Computed values

At the DFT (PBE) level, Fe2PtPdNi8 (space group P2/m) ((001)-plane biaxial strain: +3%, cell clamped out of plane) shows a density of states within about 0.4 eV of the Fermi energy of 1.150 states/eV per atom, a DOS spin polarization near E_F of -61.54 %, a maximum atom-resolved spin moment of 3.021 μB, an energy relative to the unstrained structure of 26.12 meV/atom and a mean in-plane stress σ_∥ (positive = tensile) of 11.13 GPa.